{"compound": "rhombohedral Ge₂Te₃", "space_group": "R3̄m", "method": "r²SCAN", "DOS near E_F (about ±0.2 eV) [states/eV per atom]": 0.569}
{"compound": "tetragonal CeCr₂CSi₂", "space_group": "P4/mmm", "system": "neutral V_Ce, 24-atom host supercell", "method": "r²SCAN", "DOS near E_F (about ±0.4 eV) [states/eV per atom]": 0.858}
{"compound": "tetragonal In₂AsBi(110) surface", "space_group": "I4̄2d", "system": "9.2 Å thick", "method": "PBEsol", "surface formation energy [J m⁻²]": 0.4}
{"compound": "rhombohedral HgGa₄As₄S(112̄0) surface", "space_group": "R3m", "system": "8.0 Å thick", "method": "r²SCAN", "ionization potential (IP) [eV]": 5.5}
{"compound": "hexagonal Ba₂Sr₃In₅Sn", "space_group": "P6̄m2", "system": "neutral Sn_In (10-fold site), 33-atom host supercell", "method": "N12", "DOS near E_F (about ±0.4 eV) [states/eV per atom]": 0.488}
{"compound": "monoclinic AgIBr₂(100) surface", "space_group": "C2/m", "system": "11.0 Å thick", "method": "r2SCAN+D4", "ionization potential (IP) [eV]": 5.9}
{"compound": "tetragonal NiSbO₄", "space_group": "I4₁md", "method": "HISS", "highest spin magnetic moment among all atomic sites [μB]": 1.214}
{"compound": "tetragonal strontium orthostannate", "space_group": "P4₂/ncm", "system": "Pd_Sn, 1 of 4 replaced", "method": "AM05", "remark": "doubtful: it includes the strain energy of another functional's geometry", "energy of substitution [eV]": 4.2}
{"compound": "ZrRuFeSn", "space_group": "F-43m", "system": "(110) surface, 8.9 Å film", "method": "BEEF-vdW", "magnetic moment [μB per atom]": 0.2}
{"compound": "tetragonal MgHgSn₂P₄", "space_group": "I4̄", "system": "Bi_Sn (site 2 of 2), 1 of 8 replaced", "method": "PBEsol", "calculated HOMO-LUMO energy gap ΔE_HL [eV]": 0.000}
{"compound": "Ca4CdHg3Ge4", "space_group": "I-42m", "method": "LAK", "remark": "doubtful: it includes the strain energy of another functional's geometry", "energy relative to the composition-weighted average of CaHgGe and CaCdGe in their P4/nmm forms [meV per atom]": 1.365}
{"compound": "monoclinic NiSnTe₄", "space_group": "P2/m", "system": "neutral V_Sn, 24-atom cell, μ_i = μ_i(pure element)", "method": "MACE-MPA-0 (machine-learned potential)", "ΔE_f [eV]": 0.8}
{"compound": "monoclinic TiHf₂PtSe₈", "space_group": "P2/m", "method": "rev-vdW-DF2", "formation energy [eV/atom]": -1.0}
{"compound": "cubic Mn₂CoAl", "space_group": "F4̄3m", "method": "BLYP", "remark": "doubtful: the moment doesn't fit the electron count, so bands are partly filled on this k-mesh", "highest spin magnetic moment among all atomic sites [μB]": 3.009}
{"compound": "Ta6Ru7", "space_group": "R-3m", "system": "(10-11) surface, 8.7 Å film", "method": "r²SCAN", "mean nearest-neighbour (NN) spacing [Å]": 2.562, "slab thickness between the outermost nuclei [Å]": 8.228, "separation of the closest pair of atoms [Å]": 2.455}
{"compound": "cubic indium oxide", "system": "Ge_In (site 1 of 2), 1 of 16 replaced", "method": "r²SCAN", "remark": "doubtful", "energy of substitution [eV]": 1.1}
{"compound": "BaNbP2O8", "space_group": "C2/m", "system": "neutral O interstitial, 36-atom cell", "method": "optB88-vdW", "DOS near E_F (about ±0.4 eV) [states/eV per atom]": 0.207}
{"compound": "Fe₂CoPdNi₂", "system": "(100)-oriented slab, ≈11-Å-thick layer, indices in the ordered crystal's lattice basis", "method": "HSE12s", "work function Φ [eV]": 3.8}
{"compound": "trigonal InAl₃As₃Sb", "space_group": "P3m1", "method": "LDA", "harmonic mean of the directional hole effective masses [m_e]": 0.160}
{"compound": "tetragonal ScPd₁₂Sn₃", "space_group": "P4/mmm", "system": "neutral V_Sn (site 1 of 2), 32-atom host supercell", "method": "PBEsol", "DOS near E_F (about ±0.4 eV) [states/eV per atom]": 0.663}
{"compound": "rhombohedral Nb₈Ru₃IrCo₁₂", "space_group": "R3̄m", "method": "r²SCAN", "ρ [g/cm³]": 10.20, "mean nearest-neighbour (NN) spacing [Å]": 2.527, "cell length a [Å]": 9.532, "lattice constant c [Å]": 12.08, "mean Ir–neighbor distance (6 nearest neighbors) [Å]": 2.452, "mean Ru–neighbor distance (6 nearest neighbors) [Å]": 2.433}
{"compound": "rhombohedral Sr₂CuO₂Br", "space_group": "R3̄m", "system": "I_Br, 1 of 4 replaced", "method": "PBEsol", "energy of substitution [eV]": 0.7}
{"compound": "tetragonal Ca₂Pt₄Al₃Si", "space_group": "P4̄m2", "method": "BEEF-vdW", "DOS near E_F (about ±0.4 eV) [states/eV per atom]": 0.490}
{"compound": "monoclinic MnPt₂Se₆", "space_group": "C2/m", "system": "nanosheet, 2L", "method": "rev-vdW-DF2+U", "magnetic moment [μB per atom]": 0.3}